[GGA-PBEsol] CeC3O6H3 (space group R3m): density of states within about 0.4 eV of the Fermi energy = 0.506 states/eV per atom, spin polarization ratio near the Fermi energy = 93.04 %, max. atomic spin moment m_s = 0.925 μB
[GGA-PBEsol] ScPd5S (space group P4/mmm), neutral Sc interstitial, calculated in a cell of 28 atoms: density of states within about 0.4 eV of the Fermi energy = 0.381 states/eV per atom
[SOGGA11] MnNi14As (space group P4/mmm), neutral Mn-on-Ni antisite (site 2 of 5), calculated in a cell of 32 atoms: density of states within about 0.4 eV of the Fermi energy = 1.431 states/eV per atom, spin polarization ratio near the Fermi energy = -21.75 %, total spin moment per cell = 20.53 μB, max. atomic spin moment m_s = 3.013 μB
[r²SCAN] Zr2TaNbTe8 (space group P-3m1): density of states within about 0.4 eV of the Fermi energy = 0.463 states/eV per atom
[HISS] TaIrRhZn (space group I-4m2), Ga replacing Zn, doped with 20% gallium: density of states within about 0.4 eV of the Fermi energy = 0.221 states/eV per atom
[HSE] RuIrCo (space group I4mm), In replacing Ru, sublattice concentration 1/9 (remark: doubtful: the cells may be in different spin or electronic states, so their differences needn't come from the stated change): density of states within about 0.4 eV of the Fermi energy = 0.554 states/eV per atom, spin polarization ratio near the Fermi energy = -0.83 %, total spin moment per cell = 19.64 μB
[r2SCAN+D3(BJ)] Pd4Cu5 (space group Immm), neutral Cu-on-Pd antisite, calculated in a cell of 27 atoms: density of states within about 0.4 eV of the Fermi energy = 0.439 states/eV per atom
[DFT-LDA] Ca4Cd3Ag (space group Im-3m): density of states within about 0.4 eV of the Fermi energy = 0.718 states/eV per atom
[vdW-DF2] Ni5Ge2 (space group Cccm): density of states within about 0.4 eV of the Fermi energy = 0.698 states/eV per atom
[optPBE-vdW] NbVAu10 (space group C2/m) (remark: not the ground state): density of states within about 0.4 eV of the Fermi energy = 0.731 states/eV per atom, spin polarization ratio near the Fermi energy = 15.42 %, max. atomic spin moment m_s = 2.361 μB, energy relative to the composition-weighted average of NbAu5 and VAu5 in their Cmmm forms = -2.749 meV/atom
[r2SCAN+rVV10] NbMo3S8, freestanding sheet: density of states within about 0.4 eV of the Fermi energy = 0.306 states/eV per atom
[r²SCAN] Ca3Cu2Zn2Sb4 (space group P-3m1), neutral Zn-on-Sb antisite (4-fold site), calculated in a cell of 44 atoms: density of states within about 0.4 eV of the Fermi energy = 0.165 states/eV per atom
[r2SCAN+SOC] Y5Sn3 (space group P63/mcm): density of states within about 0.4 eV of the Fermi energy = 0.583 states/eV per atom
[r2SCAN+D3(BJ)] Cu3Au-type TiPt3 (remark: doubtful: the average over energy may be far from the value at the Fermi level itself, and can even change the other way): density of states within about 0.4 eV of the Fermi energy = 0.641 states/eV per atom
[HSE] Mg2Cd2Hg4Te3Se5 (space group I4mm): density of states within about 0.4 eV of the Fermi energy = 0.312 states/eV per atom
[GGA-PBEsol] PdCuTe4 (space group P2/m), neutral Pd monovacancy, calculated in a cell of 24 atoms (remark: doubtful: this method may have relaxed the cell to another structure than the given one): density of states within about 0.4 eV of the Fermi energy = 0.575 states/eV per atom
[DFT-LDA] CuAu-type NbIr: density of states within about 0.4 eV of the Fermi energy = 0.855 states/eV per atom
[r2SCAN+rVV10] MnFeSi4 (space group P4/mmm), Ga replacing Si (next to 4 Mn and 1 Si), sublattice concentration 1/36: density of states within about 0.4 eV of the Fermi energy = 0.311 states/eV per atom, spin polarization ratio near the Fermi energy = -3.73 %, total spin moment per cell = 8.491 μB, max. atomic spin moment m_s = 1.229 μB
[DFT-LDA] Hf3Ni4Si4 (space group Immm): density of states within about 0.4 eV of the Fermi energy = 0.381 states/eV per atom
[r2SCAN+D3(BJ)-ATM] zeta′-Au5Sn: density of states within about 0.4 eV of the Fermi energy = 0.259 states/eV per atom
[HSE] Mo4Co3 (space group Cmmm), neutral Co-on-Mo antisite (14-fold site), calculated in a cell of 28 atoms: density of states within about 0.4 eV of the Fermi energy = 0.551 states/eV per atom, spin polarization ratio near the Fermi energy = 2.33 %, total spin moment per cell = 27.37 μB, max. atomic spin moment m_s = 2.087 μB
[r²SCAN] NiZnGa (space group Pmmm): density of states within about 0.4 eV of the Fermi energy = 0.358 states/eV per atom
[r2SCAN+rVV10] Hf2Ti2NiPd (space group Pmn21): density of states within about 0.4 eV of the Fermi energy = 0.901 states/eV per atom, energy relative to the composition-weighted average of HfTiNi and HfTiPd in their Pnma forms = 7.893 meV/atom
[r²SCAN] Mg3Y3PdAgAl (space group P-6) (remark: doubtful): density of states within about 0.4 eV of the Fermi energy = 0.694 states/eV per atom
[SCAN] Sr4BiP2 (space group I-42d): density of states within about 0.4 eV of the Fermi energy = 0.729 states/eV per atom
[GGA-PBEsol] MgMnPt2 (space group P4/mmm) (remark: not the ground state): density of states within about 0.4 eV of the Fermi energy = 0.363 states/eV per atom, spin polarization ratio near the Fermi energy = 3.69 %, max. atomic spin moment m_s = 3.933 μB
[DFT-LDA] Hf2RePt (space group Cmmm): density of states within about 0.4 eV of the Fermi energy = 0.520 states/eV per atom
[r²SCAN] Zr12InAl3 (space group P4/mmm): density of states within about 0.4 eV of the Fermi energy = 0.838 states/eV per atom
[r2SCAN-L] Ta2NbIn2Se6 (space group R32): density of states within about 0.4 eV of the Fermi energy = 0.348 states/eV per atom
[r2SCAN+rVV10] CoNiCuSi (space group F-43m), neutral Si-on-Ni antisite, 32-atom cell: density of states within about 0.4 eV of the Fermi energy = 0.421 states/eV per atom, spin polarization ratio near the Fermi energy = -15.86 %, total spin moment per cell = 9.493 μB, max. atomic spin moment m_s = 1.250 μB
[GGA-PBEsol] Ti4CdCu (space group Cmmm): density of states within about 0.4 eV of the Fermi energy = 0.925 states/eV per atom
[GGA-PBEsol] Co2Pt2Ni3 (space group R3m), Ag replacing Ni (site 2 of 3), doped with 16.7% silver: density of states within about 0.4 eV of the Fermi energy = 1.151 states/eV per atom, spin polarization ratio near the Fermi energy = -62.39 %, total spin moment per cell = 11.54 μB, max. atomic spin moment m_s = 1.878 μB